Calculated properties

HSE06 + a hydrogenic model with r²SCAN's band mass predicts that a Cu-for-Sb substitution in BiSbTe3 (P2/m, No. 10) (ordered alloy) (remark: an unsure finite-size correction; spin-orbit coupling matters here, and is left out; less sure for a partly filled d or f shell; this method missed its lab check) has an E(0/-) - E_VBM of 0.00 eV, an E_CBM - E(0/-) of 0.63 eV, an E(-/2-) - E_VBM of 0.00 eV and an E_CBM - E(-/2-) of 0.63 eV.
r²SCAN-D4/SMD//B3LYP-D4 predicts that Si–O bond cleavage in Si(OH)2F-OH by F⁻ in aqueous solution (explicit solvation by 3 further H2O, 1 mol dm⁻³ etchant, by an associative mechanism) (remark: this method missed its lab check) has a per-bond log10 TST rate (rate in s⁻¹) for 1 M etchant at T = 25 °C of 1.1.
PBEsol ΔSCF on r²SCAN+rVV10 geometries predicts that an N atom (bonded to 2 H and N, and to Hf of the surface; donating an H bond to F; one of 2 alike) of intact adsorbed N2H4 on fluorinated monoclinic HfO2(-111) with a surface F density of 18.3 × 10¹⁴ cm⁻² (adsorption density 0.76 nm⁻²) (remark: its lab check passed, but had no case like this; the surface is metastable, as it has a lower form; a bond of the surface opens) has a BE(N 1s) relative to E_vac of the surface prior to adsorption (single-line experimental calibration) of 407.74 eV.
B3LYP-D4/C-PCM with no outer waters gives [As(PO4)(OH)2]²⁻(aq) (trigonal pyramidal, singlet, ligand bound by 1 phosphoryl O; ligand, in any protonation state: phosphate) a maximum harmonic vibrational wavenumber of 3090 cm⁻¹.
LAK on r²SCAN geometries predicts that an In atom (neighbours O at 2.10, 2.12, 2.15 and 2.21 Å; H at 1.80 Å; nearest metal Zn at 3.03 Å; 1.8 Å from the defect) at an O vacancy with one H 2.4 Å away (charge 0; as H on metal; the missing O was bonded to 2 In, 1 Ga and 1 Zn; the metals nearest to the vacant site are In at 2.0 Å, In at 2.1 Å, Ga at 2.2 Å, Zn at 2.5 Å and Zn at 3.6 Å) in a-In–Ga–Zn–O with cation ratio In:Ga:Zn = 1:3:2 (remark: a learned potential made the glass; this form is never the stable one in HSE06) has a s-channel spin population in the atom's projector augmented-wave sphere of 0.003 electrons, a l = 1 projected spin population in the atom's PAW augmentation sphere of 0.007 electrons and a d spin density integrated over the atom's PAW sphere of 0.001 electrons.
PBEsol ΔSCF on r²SCAN+rVV10 geometries gives a surface Al atom (bonded to 2 Al, and to 2 C and 2 Co of the adsorbate; 1.8 Å above the adsorbate-free surface's top heavy atom) beside reacted dicobalt hexacarbonyl tert-butylacetylene (rearranged) on clean Al(111) (adsorption density 0.91 nm⁻²) (remark: its lab check passed, but had no case like this; other products may be lower) an Al 2p3/2 core-level binding energy (CLBE, Fermi-level reference, aligned to one measured peak) of 73.01 eV and an Al 2p3/2 binding energy shift relative to the substrate peak of 0.37 eV.
LAK on r²SCAN geometries gives an O atom (bonded to 1 Ga and 2 Zn; 3.24 Å from the defect) at an O vacancy holding one H (charge +1; as H on metal; the missing O was bonded to 1 Ga and 3 Zn; nearest metals Ga at 1.8 Å, Zn at 2.0 Å, Zn at 2.5 Å, Zn at 2.7 Å and Ga at 3.2 Å) in amorphous Ga-Zn oxide (Ga:Zn = 1:5) (remark: such values missed their lab check; a learned potential made the glass) a ¹⁷O quadrupolar coupling constant C_Q of 5.43 MHz.
r²SCAN+rVV10 gives the reaction Si-O + NH3 → Si-NH2 + H-O of one molecule with one Si-O bond in vitreous ZrSiO4 (at one 1.67 Å bond of the attacked SiO4 unit, selected for low transition-state energy, the leaving O bound to 1 Si and 2 Zr at 98° and 105° from the bond) (remark: this method missed its lab check on reaction energies; a learned potential made the glass; other bonds change too; the search is unsure in glasses with a metal) an overall reaction energy from the free gas molecule and guest-free glass to the product (negative if downhill) of -0.85 eV.
harmonic transition-state theory on optB88-vdW//rev-vdW-DF2 gives the loss of one F atom from adsorbed MoF6 to the Mo(110) surface, leaving MoF5* and F*, at a boron precoverage of 23.2 atoms per nm² (1.12 nm² of surface per periodic cell) (remark: the same calculation in rev-vdW-DF2 missed its lab check on clean surfaces' barriers; only an estimate, as no saddle converged) a log10 k_fwd (s⁻¹) at 200 °C of 10.9, a log10 k_fwd (s⁻¹) at 300 °C of 11.3, a log10 k_fwd (s⁻¹) at 400 °C of 11.5 and a log10 of the reactive sticking coefficient at 300 °C of 0.0.
DD-PBE0 on HSE06 geometries predicts that La on Zr's site next to Nb on Zr's site in monoclinic ZrO2 (P21/c) (charge -1, spin 1/2, about C1 symmetry, nucleus: Nb with 7 O at 1.98 to 2.29 Å, part of the defect and with the most spin) (remark: not checked against measurements) has a ⁹³Nb NQCC of -114 MHz.
PBEsol (partly with r²SCAN force constants) + T-matrix and Boltzmann transport predicts that a Gd-for-Ga substitution in β-Ga2O3 (C2/m, No. 12) (octahedral Ga site, neutral charge state, defect concentration 1 × 10²⁰ cm⁻³, directionally averaged) (remark: the same calculation in r2SCAN missed its lab check) has a κ_L (300 K, defect mass perturbation only) of 15.2 W/mK and a lattice thermal conductivity κ_L at 300 K including only the force-constant perturbation of the defect of 13.4 W/mK.
collision theory for hard spheres 5 Å across predicts that the gas-phase oxidative addition Ru(chd)(CO)2 + HBr → RuH(chd)Br(CO)2 (chd: 1,3-cyclohexadiene) (remark: not checked against measurements; no saddle was found, and the real rate may be far lower; may be far slower at low pressure) has an upper-bound log₁₀[k_∞(100 °C)/(cm³ molec⁻¹ s⁻¹)] of -9.5, an upper-bound log₁₀[k_∞(200 °C)/(cm³ molec⁻¹ s⁻¹)] of -9.5, an upper-bound log₁₀[k_∞(300 °C)/(cm³ molec⁻¹ s⁻¹)] of -9.5 and an upper-bound log₁₀[k_∞(400 °C)/(cm³ molec⁻¹ s⁻¹)] of -9.4.